r2SCAN gives NaLi4F6 [Cmcm] an electronic DOS at the Fermi energy of 0.46 per eV per atom.
r2SCAN gives Co8Au [I4/mmm, no. 139] an electronic DOS at the Fermi energy of 0.64 per eV per atom.
r2SCAN predicts that TbGa3 [P6_3/mmc, no. 194] has an electronic DOS at the Fermi energy of 0.25 per eV per atom.
r2SCAN predicts that LaNi2Al9 [I4_1/amd, no. 141] has an electronic DOS at the Fermi energy of 0.41 per eV per atom.
r2SCAN predicts that SrAuZnGe2 [I-4m2, no. 119] has an electronic DOS at the Fermi energy of 0.23 per eV per atom.
r2SCAN gives RhPd4Ag [Fddd, no. 70] an electronic DOS at the Fermi energy of 0.71 per eV per atom.
r2SCAN gives cubic Laves phase ZrZn2 an electronic DOS at the Fermi energy of 0.44 per eV per atom.
r2SCAN gives D1a MoNi4 an electronic DOS at the Fermi energy of 1.06 per eV per atom.
r2SCAN predicts that Ta2V3Mo6 [C2/m, no. 12] has an electronic DOS at the Fermi energy of 0.62 per eV per atom.
r2SCAN predicts that Mn5Ru3 [Pmmm, no. 47] has an electronic DOS at the Fermi energy of 0.61 per eV per atom.
r2SCAN predicts that Ni2RuPtAl4 [R-3m, no. 166] has an electronic DOS at the Fermi energy of 0.64 per eV per atom.
r2SCAN gives SrIn2Sn2 [P-3m1, no. 164] an electronic DOS at the Fermi energy of 0.19 per eV per atom.